Calculated properties

Crystal; Space group; System; Method; Remark; Result
ZrPd6Si4; P-6m2; Pt substituting for Pd (11-fold site), 1 in 36; HISS; -; density of electronic states g(E) within roughly 0.4 eV on either side of the Fermi level 0.288 states/eV per atom
manganese nickel sulfide Mn5NiS8; I-4m2; Co at the Mn position (6-fold site), sublattice concentration 1/10; DFT-r2SCAN; doubtful: it includes the strain energy of another functional's geometry; substitution energy 0.65 eV